Computed values

MoSi2 [I4/mmm], (100) surface, axes: 3.2 × 3.2 × 7.9 Å / rev-vdW-DF2 (remark: not checked against measurements) / electron work function 5.00 eV; vs experiment: MoSi2 (I4/mmm): work function 4.73 eV
4H-SiC [No. 186], arsenic substitutional on silicon (AsSi), 4H, Si(k) site, q = +1, defect concentration 1×10²⁰ cm⁻³, free-carrier scattering neglected, directionally averaged / PBEsol (partly with r2SCAN force constants) + T-matrix and Boltzmann transport (remark: the same calculation in r2SCAN missed its lab check on dopants that give free carriers; the defect's scattering is probably a little low) / 200 K lattice thermal conductivity 375 W/(m·K) / 400 K lattice thermal conductivity 158 W/(m·K) / 600 K lattice thermal conductivity 106 W/(m·K)
amorphous Al2O3 with 7.2 OH per nm², O atom (bonded to H and C; accepting an H bond from O, donating an H bond to O) of intact adsorbed tBuCOOH, coverage 0.90 per nm² / r2SCAN ΔSCF on r2SCAN+rVV10 geometries (remark: not checked against measurements; one small patch, and a learned potential made the glass; the surface is metastable, as it has a lower form) / core-level O 1s binding-energy shift (relative to O bonded to H and C in gaseous tBuCOOH) -0.68 eV / initial-state part of the O 1s shift (relative to O bonded to H and C in gaseous tBuCOOH) 0.73 eV / final-state (screening) part of the O 1s shift (relative to O bonded to H and C in gaseous tBuCOOH) -1.41 eV
clean (110) surface of molybdenum in comparison with amorphous SiO₂ bearing 4.1 OH per square nanometer, initial uptake of MoCl5 after the inhibitor trimethoxy(phenyl)silane (100 Pa; a full layer wherever it stays), precursor pressure at the surface 10 Pa / transition-state theory on r2SCAN+rVV10 (no better than guessing on published processes) (remark: this method missed its lab check on sticking probabilities; first steps on ideal surfaces, not a film's selectivity; one patch of a glass that a learned potential made; the slab has a lower form; this approach missed its lab check on selectivity; uptake on Mo(110) may be too high; uptake on SiO2 may be too low) / log10 of the relative uptake rate on Mo(110) versus SiO₂ at 250 °C 1.0 / log10 of the relative uptake rate on Mo(110) versus SiO₂ at 400 °C 1.8 / log10 of the relative uptake rate on Mo(110) versus SiO₂ at 550 °C 2.2
gas-phase reaction Ti(nPr)4 → Ti(nPr)3 + nPr / PBE0-D3(BJ) / bond dissociation enthalpy at 298 K 243.1 kJ/mol / entropy of reaction at 298 K and 1 bar 189 J/(mol K)
polar o-ZrO₂ co-doped with cation-site Ta (6.25%) and anion-site N (3.12%), no applied stress, one SQS realization with cell contents Zr₃₀Ta₂O₆₂N₂ / r2SCAN meta-GGA / average low-frequency dielectric constant at constant strain 26.8 / static dielectric constant along the long a axis at fixed strain 22.0 / κ along b (static, fixed strain) 28.8 / static dielectric constant along the polar c axis at fixed strain 29.5
reactant complex of the gas-phase reaction Hf(CH3O)3Cp + SiH(OSiH3)3 → Hf(Si(OSiH3)3)(CH3O)2Cp + CH3OH, singlet; second reactant: a molecular model of a hydride; surface modeled: silica / PBE0-D3(BJ)//ωB97X-D3(BJ) (remark: not checked against measurements) / ΔH_298 with respect to the isolated reactants -48.2 kJ/mol
c-CeO₂(110) (fluorite, Fm-3m, free-standing slab, 8 cation layers), bare slab, in-plane cell relaxed, areas from the unrelaxed cell / HSE06 on r2SCAN+rVV10 geometries (remark: not checked against measurements; the k-mesh can miss a band edge) / electron affinity (EA) based on the bulk conduction band edge, averaged over the top and bottom surfaces 2.63 eV
the gas-phase ion-pair formation e⁻ + MnH(CO)4 → Mn(CO)4⁺ + H⁻ + e⁻ / ωB97M-V//ωB97X-D3(BJ) (remark: not checked against measurements; far from the other functionals; a ground state's spin is unsure) / thermochemical threshold at 0 K 8.59 eV
neutral complex [AuCl(H₂O)] in water, linear singlet complex / ωB97M-V/SMD//B3LYP-D4 with no outer waters / Au–Cl Wiberg BO 0.53 / Wiberg bond order between Au and coordinated water 0.25
α-quartz SiO₂ [No. 154], V_O-mediated N_O diffusion, path: the lowest for long-range travel along one line, charge -1 / r2SCAN meta-GGA (remark: a rival form or path lies close; not checked against measurements) / energy barrier to migration with the cell volume changed hydrostatically by -1.5% 4.604 eV / energy barrier to migration with the cell volume changed hydrostatically by +1.5% 4.656 eV / E_m at -2% biaxial (001) in-plane strain 4.441 eV / E_m at +2% biaxial (001) in-plane strain 4.787 eV / lowest migration barrier over all orientations with uniaxial stress along [100] giving -1% strain 4.525 eV / lowest migration barrier over all orientations with uniaxial stress along [100] giving +1% strain 4.632 eV
amorphous form of Ga₂O₃, O atom (bonded to 3 Ga; 3.62 Å from the defect) (the lower in coupling of 2 such) at interstitial H (charge -1; as a hydroxyl; nearest metals Ga at 2.4 Å, Ga at 2.7 Å, Ga at 2.8 Å, Ga at 2.9 Å and Ga at 3.1 Å) / r2SCAN meta-GGA (remark: such values missed their lab check; a learned potential made the glass; metals trap two of the electrons, and in HSE06 such forms are almost never as stable as charge +1) / ¹⁷O QCC (C_Q) 3.94 MHz / η_Q 0.62